Computed values

Ge3 Pt2 (Pnma, #62); DFT-r2SCAN; rate of change of the top mode's frequency with pressure: 3.6 cm-1/GPa; mode gamma of the highest-energy phonon: 1.83; γ$_{min}$ for phonon modes with ω ≥ 50 cm-1: 1.1; bulk modulus: 130 GPa